DFT results

Fe3Co2Al (P4/mmm), (110) surface, 5.9 Å film; r²SCAN; total magnetic moment per atom: 1.97 μB per atom
FeNiO2 (P4/mmm); LDA; total magnetic moment per atom: 1.30 μB per atom
(11-20)-oriented NaNdS2 surface (R-3m), film thickness 4.1 Å; r²SCAN; total magnetic moment per atom: 0.75 μB per atom
(001)-oriented bcc Fe surface, film thickness 4.2 Å; r2SCAN+rVV10; total magnetic moment per atom: 2.96 μB per atom
(110)-oriented Co surface (Fm-3m), film thickness 8.6 Å; PBEsol; total magnetic moment per atom: 1.68 μB per atom
Fe3Ni2, thin (0001)-oriented layer, ≈8-Å-thick layer, film plane {111} in the underlying cubic frame; WC; total magnetic moment per atom: 1.97 μB per atom
CoPt, thin (11-20)-oriented layer, ≈8-Å-thick layer, film plane {110} in the underlying cubic frame; optB88-vdW; total magnetic moment per atom: 1.12 μB per atom
(001)-oriented CoS2 surface (Pa-3), film thickness 8.1 Å; PBE; total magnetic moment per atom: 0.08 μB per atom
MnFe2Ni (P4/mmm); PBEsol; total magnetic moment per atom: 0.00 μB per atom
VSnS2Se2 (Pm), two-dimensional structure, 1-layer; PBE+D3(BJ) (remark: doubtful: differences from other cells or methods may come from unequal k-meshes, smearings or other settings); total magnetic moment per atom: 0.14 μB per atom
FeCo2 (I4/mmm), (001) surface, 15.9 Å film; LDA; total magnetic moment per atom: 1.84 μB per atom
TiVS4 (P2/m); LDA (VWN); total magnetic moment per atom: 0.00 μB per atom